Calculated properties

## trigonal Sc<sub>3</sub>Rh<sub>2</sub>Ir [P-3m1]
DFT-r2SCAN results
interband imaginary permittivity ε″ at 3 eV: 6.4
interband imaginary permittivity ε″ at 5 eV: 16